DFT results

crystal; symmetry; system; method; remark; result
Mo; Im-3m; Mn-Mn pair (Mn on Mo's site), 108-site supercell, 3.11 Å apart, on lattice sites 3.15 Å apart, sharing 4 host neighbours, parallel moments; DFT (r2SCAN); -; "change in the relaxation volume on pairing 0.0 Å³; largest displacement of a host atom 0.03 Å; Bader charge of Mn 0.24 e; shortest Mn-Mo distance 2.73 Å; displacement of Mn off the lattice site 0.02 Å"
OH-terminated amorphous InGaZnO4 (6.9 OH nm⁻²); -; "band of the bend of OH bonded to Ga and In (mixed with the Si-O stretch of O bonded to Ga and Si; one mode per cell) at the reacting site after the step O-H* + O-SiH3* → (O)2SiH2* + H2 (earlier: SiH3(NiPr2) binds at O-H and loses NiPr2 as HNiPr2), cell area 1.2 nm²"; DFT (PBEsol); "such values missed their lab check in r2SCAN+rVV10; one small patch, and a learned potential made the glass; the product may have lower forms"; harmonic wavenumber 927 cm-1
H/Si(111) (H-capped everywhere but the reacting site); -; "band of the B-H stretch of BH3 bonded to Si (the lower in wavenumber of 2 such; one mode per cell) at the reacting site after the step B2H6(g) → BH3* + BH3(g) (at two neighbouring top atoms (bare Si and bare Si)), cell area 1.2 nm²"; rev-vdW-DF2; "not checked against measurements; the product may have lower forms"; infrared intensity (per cell, field normal to the surface) 13 km/mol
pristine monoclinic WO3(001) slab after swapping 5.5 O atoms per nm² for 2 F atoms each; -; 1.08 nm² surface cell; r2SCAN+rVV10; "a rebuilt layer, which a real surface needn't reach; from a provisional projection"; "mean F-W ICOHP (added F bonded to 1 W) -6.66 eV; mean F-W bond order ICOBI (added F bonded to 1 W) 0.77"
a bilayer of ZrSSe (S-Zr-Se from the bottom) on ZrSSe (Se-Zr-S from the bottom) in AcB CbA stacking; -; sites lettered from the bottom, anions in capitals; optB86b-vdW; "not checked against measurements; sensitive to the choice of valence shells"; interlayer spacing between the facing atomic planes 3.070 Å
hydroxylated (101) face of α-cristobalite SiO2 with 4.9 OH nm⁻² present as single silanols; -; "band of the antisymmetric Si-C stretch of CH3 bonded to Si (mixed with the rock of CH3 bonded to Si; skeletal bend at Si bonded to two C, N and O; one mode per cell) at the reacting site after the step O-H* + SiMe3(NC4H8) → O-SiMe2(NC4H8)* + CH4, cell area 1.6 nm²"; r2SCAN+rVV10; "such values missed their lab check in r2SCAN+rVV10; the product may have lower forms"; harmonic wavenumber 805 cm-1
rutile (TiO2)_8 cell with Zn occupying 1 of the Ti sites and 1 of the interstitial sites; -; most stable of the configurations tested, unstressed, P1 space group; HSE06 on r2SCAN+rVV10 geometries; "not checked against measurements; functionals give different forms of the rutile cell"; theoretical band gap 3.65 eV
monoclinic HfO2; P21/c; Ca on Hf's site next to interstitial H, charge 0, spin 1/2, about C1 symmetry, nucleus: Hf with 7 O at 2.04 to 2.24 Å, 3.45 Å from the atom with the most spin, mean of 2 alike; PBEsol on HSE06 geometries; "this charge is never the stable one; the isotropic part lacks core polarization"; "isotropic ¹⁷⁷Hf hyperfine coupling a -8.10 MHz; axial ¹⁷⁷Hf hyperfine coupling b (A∥ = a + 2b) 0.36 MHz"